Task: estimate the LAK + Landauer transport result for interstitial O at the asymmetric 53-degree grain boundary (12 -10 -2 3)/(-4 -6 10 13) in hcp Ru (MLIP stability rank 47/161 (rank 1 most stable), solute coverage 0.77 atoms/nm²) (remark: the same calculation in r2SCAN missed its lab check on pure metals' clean boundaries).
Answer: solute-induced increase in specific grain boundary resistance 0.050 fΩ m², Sharvin-corrected specific resistance 0.846 fΩ m², ⟨R⟩ from the (12 -10 -2 3) grain side 53.8 %, ⟨R⟩ from the (-4 -6 10 13) grain side 60.8 % and area-normalised Landauer conductance, G/A 0.6779 ×10¹⁵ S/m²

Q: What does PBEsol + Landauer transport give for aluminum at the Σ13 (320) symmetric tilt boundary about the [001] axis in fcc copper (substitutional at Cu site, 1.45 solute atoms/nm²) (remark: the same calculation in r2SCAN missed its lab check on pure metals' clean boundaries; may not be converged)?
A: The solute-induced increase in specific grain boundary resistance is -0.001 fΩ m², the Sharvin-corrected specific resistance is 0.114 fΩ m², the average probability of electron reflection is 11.8 % and the area-normalised Landauer conductance, G/A is 1.029 ×10¹⁵ S/m².

Q: What does PBEsol + Landauer transport give for phosphorus in the core of the Σ = 19 (116)[1-10] symmetric tilt CSL boundary in bcc molybdenum (substitutional at Mo site, 1.63 solute atoms/nm²) (remark: the same calculation in r2SCAN missed its lab check on pure metals' clean boundaries; may not be converged)?
A: The solute-induced increase in specific grain boundary resistance is 0.046 fΩ m², the Sharvin-corrected specific resistance is 0.865 fΩ m², the average probability of electron reflection is 52.4 % and the area-normalised Landauer conductance, G/A is 0.6054 ×10¹⁵ S/m².